Computed values

Task: estimate the HISS result for N on O's site in amorphous InGaZnO4 (cooled at 3 K/ps) (at an O site originally bonded to Ga at 1.88 Å, Zn at 2.02 Å, Zn at 2.10 Å, In at 2.29 Å) (remark: a learned potential made the glass; not checked against measurements, and a related check on crystals missed; a single hole may be bound too weakly; one site in one model; includes a lasting rearrangement of the glass).
Answer: effective correlation energy U -0.48 eV

Q: What does r²SCAN give for interstitial hydrogen near the SiO2-on-Si0.75Ge0.25(110) interface, Si0.75Ge0.25 strained to Si (0.1 Å into the Si0.75Ge0.25 from interface 2, bonded to 1 O at charge +1, bonded to 1 Si at charge -1) (remark: one site in one model; its depth differs with its charge; the same calculation in HSE06 missed its lab check)?
A: The effective correlation energy U (charge 0) is -0.39 eV.

Task: estimate the HISS result for interstitial H near the interface of HfO2/SiO2 on Si(001) (6.5 Å into the Si from interface 1, the upper (001) face of Si against SiO2, bonded to 2 Si at charge +1, bonded to 1 Si at charge -1) (remark: one site in one model; its depth differs with its charge; the same calculation in HSE06 missed its lab check).
Answer: effective correlation energy U (charge 0) -0.19 eV

Task: estimate the HSE06 result for self-trapped holes (a peroxide at charge +2) in amorphous In-Ga oxide (In:Ga = 1:2) (on atoms within a few Å of an O site at the top of the valence band, originally bonded to In at 2.02 Å, In at 2.08 Å, In at 2.12 Å) (remark: a learned potential made the glass; not checked against measurements, and a related check on crystals missed; a single hole may be bound too weakly; one site in one model).
Answer: effective correlation energy U -0.97 eV

Q: What does r²SCAN give for near-interface H interstitial in SiO2/Si(111) (d = 2.5 Å into Si from interface 2, 2-fold Si coordination for q = +1, 1-fold for q = -1) (remark: one site in one model; the same calculation in HSE06 missed its lab check)?
A: The effective correlation energy U (charge 0) is -0.05 eV.

Task: estimate the DD-PBE0 result for (O2)_i in amorphous In–Ga–Zn–O (In:Ga:Zn = 1:3:2) (void-adjacent site whose q = 0 configuration is triplet O2 with neither O metal-bound) (remark: a learned potential made the glass; not checked against measurements, and a related check on crystals missed; one site in one model).
Answer: effective correlation energy U -0.17 eV

Task: estimate the HISS result for an O vacancy near the interface of amorphous ZrO2 on amorphous Al2O3 (0.1 Å into the amorphous Al2O3 from interface 1, at a site bonded to 1 Al + 2 Zr) (remark: one site in one model; a nearby site is lower; a lower state of another sort isn't counted; the same calculation in HSE06 missed its lab check).
Answer: effective correlation energy U (charge -1) 0.83 eV

Q: What does HSE06 give for interstitial hydrogen close to the interface between pseudomorphic Al0.5Ga0.5N and GaN(0001) (2.4 Å into the Al0.5Ga0.5N from interface 1, the Ga face, (0001), of GaN against Al0.5Ga0.5N, bonded to 1 N at charge +1, bonded to 2 Al + 1 Ga at charge -1) (remark: one site in one model; its depth differs with its charge; this method missed its lab check)?
A: The effective correlation energy U (charge 0) is -1.75 eV.